First-principles data

At the r²SCAN level, Cu2SnCl6 (R-3, rhombohedral) (remark: doubtful) shows a hole conductivity effective mass (directional harmonic mean) of 4.604 m_0.
According to r²SCAN, AsVO4 (I4_1/amd, tetragonal) has a hole conductivity effective mass (directional harmonic mean) of 0.522 m_0.
According to r2SCAN+D3(BJ)-ATM, LaSO3Cl (P2_1/m, monoclinic) (remark: doubtful) has a hole conductivity effective mass (directional harmonic mean) of 6.810 m_0.
According to GGA-PBEsol, Gd5ScTeO12 (P1, triclinic) (remark: doubtful) has a hole conductivity effective mass (directional harmonic mean) of 2.354 m_0.
At the HSE06+D3(BJ) level, InGeTe3 (P-31m, trigonal) shows a hole conductivity effective mass (directional harmonic mean) of 0.326 m_0, a modulus of rigidity (Hill average) of 20.11 GPa, a polycrystalline Young's modulus (Hill) of 50.55 GPa, an elastic stiffness constant C11 of 87.02 GPa, an elastic stiffness constant C12 of 27.56 GPa and an elastic stiffness constant C13 of 16.01 GPa.
At the GGA-PBEsol level, ordered Ba0.2Sr0.8O (C2/m, monoclinic) shows a hole conductivity effective mass (directional harmonic mean) of 1.386 m_0, a modulus of rigidity (Hill average) of 53.46 GPa, a polycrystalline Young's modulus (Hill) of 133.6 GPa, a VRH Poisson's ratio of 0.250 and a longitudinal acoustic velocity (polycrystalline average) of 5.479 km s⁻¹.
According to BEEF-vdW, BaSrTlTaO6 (F-43m) (remark: doubtful) has a hole conductivity effective mass (directional harmonic mean) of 1.520 m_0.
At the PBEsol+D3(BJ) level, LiGaS2 (P-4m2, tetragonal) (remark: doubtful) shows a hole conductivity effective mass (directional harmonic mean) of 0.634 m_0.
According to TASK, RbCdClBr2 (P21/m) (remark: doubtful) has a hole conductivity effective mass (directional harmonic mean) of 4.175 m_0.
According to GGA-PBEsol, Cu2Al2SeS3 (Pm) has a hole conductivity effective mass (directional harmonic mean) of 0.917 m_0, a modulus of rigidity (Hill average) of 7.19 GPa, a polycrystalline Young's modulus (Hill) of 18.27 GPa, a maximum zone-centre vibrational frequency of the computational cell of 490.4 cm⁻¹, a mixing enthalpy with respect to P42/m CuAlSe2 and P42/m CuAlS2 of 0.430 meV atom⁻¹ and a VRH Poisson's ratio of 0.271.
At the r2SCAN+D3(BJ)-ATM level, K2AuCuSe2 (C2/m, monoclinic) shows a hole conductivity effective mass (directional harmonic mean) of 0.400 m_0.
According to GGA-PBEsol, LiTiNO (P-6m2) has a hole conductivity effective mass (directional harmonic mean) of 1.128 m_0, a modulus of rigidity (Hill average) of 72.58 GPa, a polycrystalline Young's modulus (Hill) of 192.6 GPa, an elastic stiffness constant C11 of 251.2 GPa and an elastic stiffness constant C12 of 201.9 GPa.